| crystal | system | method | remark | result |
|---|---|---|---|---|
| a-InGaZnO₄ (cooling rate 3 K/ps) | O atom (neighbours Zn at 1.94 Å (which has 4 O), Zn at 1.95 Å (4 O), Zn at 2.01 Å (4 O), In at 2.11 Å (6 O)), defect-free, quenched sample 7, 1 eV broadening, energy scale calibrated to ZnO's measured peak | r2SCAN with a full core hole | such values missed their lab check; a learned potential made the glass | onset of the O K-edge absorption (where the cross-section reaches 0.25 Mb) 532.59 eV; centroid of the O K-edge absorption (over 528 to 548 eV) 538.61 eV; peak energy of the O K-edge absorption (1st of 2 peaks) 535.8 eV; peak energy of the O K-edge absorption (2nd of 2 peaks) 539.5 eV |
| amorphous ternary oxide containing indium and gallium in a mole ratio of 3 to 1 | O atom (neighbours Ga at 1.97 Å (which has 5 O), Ga at 2.05 Å (6 O), In at 2.33 Å (6 O), In at 2.33 Å (6 O)), defect-free, quenched sample 6, 1 eV broadening, energy scale calibrated to ZnO's measured peak | r2SCAN with a full core hole | such values missed their lab check; a learned potential made the glass | onset of the O K-edge absorption (where the cross-section reaches 0.25 Mb) 531.74 eV; centroid of the O K-edge absorption (over 528 to 548 eV) 538.58 eV; peak energy of the O K-edge absorption (1st of 3 peaks) 534.9 eV; peak energy of the O K-edge absorption (2nd of 3 peaks) 537.3 eV; peak energy of the O K-edge absorption (3rd of 3 peaks) 539.9 eV |
| amorphous phase of In-Ga-Zn-O with 2:1:1 cation stoichiometry | O atom (neighbours Ga at 1.81 Å (which has 4 O), In at 2.08 Å (6 O)), defect-free, quenched sample 8, 1 eV broadening, energy scale calibrated to ZnO's measured peak | r2SCAN with half a core hole | such values missed their lab check; a learned potential made the glass | onset of the O K-edge absorption (where the cross-section reaches 0.25 Mb) 531.26 eV; centroid of the O K-edge absorption (over 528 to 548 eV) 538.53 eV; peak energy of the O K-edge absorption (1st of 3 peaks) 533.7 eV; peak energy of the O K-edge absorption (2nd of 3 peaks) 537.3 eV; peak energy of the O K-edge absorption (3rd of 3 peaks) 545.8 eV |
| amorphous ternary oxide containing indium and gallium in a mole ratio of 1 to 2 | O atom (neighbours Ga at 1.84 Å (which has 5 O), Ga at 1.85 Å (5 O), In at 2.17 Å (6 O)), defect-free, quenched sample 6, 1 eV broadening, energy scale calibrated to ZnO's measured peak | r2SCAN with half a core hole | such values missed their lab check; a learned potential made the glass | onset of the O K-edge absorption (where the cross-section reaches 0.25 Mb) 532.41 eV; centroid of the O K-edge absorption (over 528 to 548 eV) 539.34 eV; peak energy of the O K-edge absorption (1st of 3 peaks) 534.7 eV; peak energy of the O K-edge absorption (2nd of 3 peaks) 538.0 eV; peak energy of the O K-edge absorption (3rd of 3 peaks) 541.0 eV |
| amorphous ternary oxide containing indium and zinc in a mole ratio of 2 to 1 | O atom (neighbours In at 2.17 Å (which has 6 O), In at 2.20 Å (3 O), In at 2.23 Å (6 O), In at 2.34 Å (6 O); 3.5 Å from the defect) at an O vacancy (charge 0; the missing O was bonded to 3 In; nearest metals In at 1.7 Å, In at 1.8 Å, In at 2.8 Å, In at 3.3 Å and In at 3.7 Å), 1 eV broadening, energy scale calibrated to ZnO's measured peak | LAK with a full core hole on r2SCAN geometries | such values missed their lab check; a learned potential made the glass | onset of the O K-edge absorption (where the cross-section reaches 0.25 Mb) 530.97 eV; centroid of the O K-edge absorption (over 528 to 548 eV) 537.95 eV; peak energy of the O K-edge absorption (1st of 3 peaks) 533.2 eV; peak energy of the O K-edge absorption (2nd of 3 peaks) 536.5 eV; peak energy of the O K-edge absorption (3rd of 3 peaks) 538.6 eV |
| amorphous ternary oxide containing indium and gallium in a mole ratio of 2 to 1 | O atom (neighbours Ga at 1.84 Å (which has 4 O), In at 2.19 Å (5 O), In at 2.44 Å (5 O), In at 2.44 Å (6 O); 2.33 Å from the defect) at an O vacancy (charge 0; the missing O was bonded to 2 In and 2 Ga; nearest metals Ga at 1.6 Å, In at 2.1 Å, Ga at 2.2 Å, In at 2.4 Å and Ga at 3.4 Å), 1 eV broadening, energy scale calibrated to ZnO's measured peak | r2SCAN with a full core hole | such values missed their lab check; a learned potential made the glass; the structure isn't a minimum in HSE06 | onset of the O K-edge absorption (where the cross-section reaches 0.25 Mb) 531.12 eV; centroid of the O K-edge absorption (over 528 to 548 eV) 538.30 eV; peak energy of the O K-edge absorption (1st of 3 peaks) 532.6 eV; peak energy of the O K-edge absorption (2nd of 3 peaks) 537.6 eV; peak energy of the O K-edge absorption (3rd of 3 peaks) 545.4 eV |
| amorphous ternary oxide containing indium and zinc in a mole ratio of 1 to 2 | O atom (neighbours Zn at 1.89 Å (which has 4 O), Zn at 1.90 Å (4 O), In at 2.19 Å (5 O); 3.12 Å from the defect) at an O vacancy (charge 0; the missing O was bonded to 2 In and 2 Zn; nearest metals Zn at 1.5 Å, Zn at 1.6 Å, In at 2.3 Å, In at 2.6 Å and Zn at 2.9 Å), 1 eV broadening, energy scale calibrated to ZnO's measured peak | r2SCAN with a full core hole | such values missed their lab check; a learned potential made the glass | onset of the O K-edge absorption (where the cross-section reaches 0.25 Mb) 531.23 eV; centroid of the O K-edge absorption (over 528 to 548 eV) 538.37 eV; peak energy of the O K-edge absorption (1st of 3 peaks) 532.9 eV; peak energy of the O K-edge absorption (2nd of 3 peaks) 537.9 eV; peak energy of the O K-edge absorption (3rd of 3 peaks) 543.1 eV |
| amorphous In-Ga-Zn oxide (In:Ga:Zn = 2:1:3) | O atom (neighbours Ga at 1.87 Å (which has 4 O), Zn at 2.03 Å (4 O), In at 2.06 Å (3 O), Zn at 2.17 Å (4 O); 3.27 Å from the defect) at an O vacancy (charge +2; the missing O was bonded to 2 In and 2 Zn; nearest metals In at 2.4 Å, In at 2.4 Å, Zn at 2.6 Å, Zn at 3.4 Å and Zn at 3.5 Å), 1 eV broadening, energy scale calibrated to ZnO's measured peak | LAK with a full core hole on r2SCAN geometries | such values missed their lab check; a learned potential made the glass | onset of the O K-edge absorption (where the cross-section reaches 0.25 Mb) 530.75 eV; centroid of the O K-edge absorption (over 528 to 548 eV) 538.54 eV; peak energy of the O K-edge absorption (1st of 4 peaks) 531.1 eV; peak energy of the O K-edge absorption (2nd of 4 peaks) 534.3 eV; peak energy of the O K-edge absorption (3rd of 4 peaks) 537.6 eV; peak energy of the O K-edge absorption (4th of 4 peaks) 541.0 eV |
| amorphous phase of In-Ga-Zn-O with 10:1:1 cation stoichiometry | O atom (neighbours In at 2.07 Å (which has 5 O), In at 2.18 Å (6 O), In at 2.18 Å (6 O); 1.93 Å from the defect) at an O vacancy (charge +2; the missing O was bonded to 4 In; nearest metals In at 2.1 Å, In at 2.2 Å, In at 2.5 Å, In at 2.7 Å and In at 3.0 Å), 1 eV broadening, energy scale calibrated to ZnO's measured peak | r2SCAN with a full core hole | such values missed their lab check; a learned potential made the glass; includes a lasting rearrangement of the glass | onset of the O K-edge absorption (where the cross-section reaches 0.25 Mb) 531.13 eV; centroid of the O K-edge absorption (over 528 to 548 eV) 538.39 eV; peak energy of the O K-edge absorption (1st of 3 peaks) 532.8 eV; peak energy of the O K-edge absorption (2nd of 3 peaks) 539.9 eV; peak energy of the O K-edge absorption (3rd of 3 peaks) 544.8 eV |
| amorphous ternary oxide containing gallium and zinc in a mole ratio of 1 to 2 | O atom (of a hydroxyl; neighbours Zn at 1.97 Å (which has 4 O), Zn at 2.01 Å (5 O), Zn at 2.05 Å (4 O); H at 0.980 Å; 0.98 Å from the defect) at interstitial H (charge +1; as a hydroxyl; nearest metals Zn at 2.3 Å, Zn at 2.4 Å, Ga at 2.5 Å, Zn at 2.5 Å and Zn at 2.6 Å), 1 eV broadening, energy scale calibrated to ZnO's measured peak | r2SCAN with a full core hole | such values missed their lab check; a learned potential made the glass | onset of the O K-edge absorption (where the cross-section reaches 0.25 Mb) 534.28 eV; centroid of the O K-edge absorption (over 528 to 548 eV) 539.53 eV; peak energy of the O K-edge absorption (1st of 2 peaks) 536.8 eV; peak energy of the O K-edge absorption (2nd of 2 peaks) 543.9 eV |
| amorphous In-Zn oxide (In:Zn = 5:1) | O atom (neighbours In at 2.18 Å (which has 6 O), In at 2.23 Å (5 O), In at 2.28 Å (6 O), In at 2.29 Å (6 O)), defect-free, quenched sample 5, 1 eV broadening, energy scale calibrated to ZnO's measured peak | r2SCAN with a full core hole | such values missed their lab check; a learned potential made the glass | onset of the O K-edge absorption (where the cross-section reaches 0.25 Mb) 531.39 eV; centroid of the O K-edge absorption (over 528 to 548 eV) 537.98 eV; peak energy of the O K-edge absorption (1st of 3 peaks) 533.7 eV; peak energy of the O K-edge absorption (2nd of 3 peaks) 537.3 eV; peak energy of the O K-edge absorption (3rd of 3 peaks) 544.7 eV |
| amorphous phase of In-Ga-Zn-O with 1:4:1 cation stoichiometry | O atom (neighbours Ga at 1.87 Å (which has 4 O), Zn at 1.92 Å (4 O), In at 2.21 Å (6 O)), defect-free, quenched sample 1, 1 eV broadening, energy scale calibrated to ZnO's measured peak | r2SCAN with a full core hole | such values missed their lab check; a learned potential made the glass | onset of the O K-edge absorption (where the cross-section reaches 0.25 Mb) 531.90 eV; centroid of the O K-edge absorption (over 528 to 548 eV) 538.40 eV; peak energy of the O K-edge absorption (1st of 3 peaks) 534.0 eV; peak energy of the O K-edge absorption (2nd of 3 peaks) 537.2 eV; peak energy of the O K-edge absorption (3rd of 3 peaks) 543.2 eV |
| amorphous phase of In-Ga-Zn-O with 3:2:1 cation stoichiometry | O atom (neighbours Ga at 1.82 Å (which has 4 O), In at 2.08 Å (6 O), In at 2.14 Å (6 O)), defect-free, quenched sample 1, 1 eV broadening, energy scale calibrated to ZnO's measured peak | r2SCAN with half a core hole | such values missed their lab check; a learned potential made the glass | onset of the O K-edge absorption (where the cross-section reaches 0.25 Mb) 531.67 eV; centroid of the O K-edge absorption (over 528 to 548 eV) 538.82 eV; peak energy of the O K-edge absorption (1st of 4 peaks) 534.3 eV; peak energy of the O K-edge absorption (2nd of 4 peaks) 537.0 eV; peak energy of the O K-edge absorption (3rd of 4 peaks) 539.1 eV; peak energy of the O K-edge absorption (4th of 4 peaks) 546.0 eV |
| amorphous Ga-Zn oxide (Ga:Zn = 1:1) | O atom (neighbours Ga at 1.86 Å (which has 4 O), Ga at 1.90 Å (4 O), Zn at 1.93 Å (4 O)), defect-free, quenched sample 7, 1 eV broadening, energy scale calibrated to ZnO's measured peak | r2SCAN with half a core hole | such values missed their lab check; a learned potential made the glass | onset of the O K-edge absorption (where the cross-section reaches 0.25 Mb) 532.98 eV; centroid of the O K-edge absorption (over 528 to 548 eV) 539.00 eV; peak energy of the O K-edge absorption (1st of 2 peaks) 535.6 eV; peak energy of the O K-edge absorption (2nd of 2 peaks) 538.3 eV |
| amorphous phase of In-Ga-Zn-O with 2:2:1 cation stoichiometry | mean spectrum of 8 random O atoms, defect-free, quenched sample 6, 1 eV broadening, energy scale calibrated to ZnO's measured peak | LAK with a full core hole on r2SCAN geometries | such values missed their lab check; a learned potential made the glass | onset of the O K-edge absorption (where the cross-section reaches 0.25 Mb) 531.85 eV; centroid of the O K-edge absorption (over 528 to 548 eV) 538.55 eV; peak energy of the O K-edge absorption (the only peak) 534.0 eV |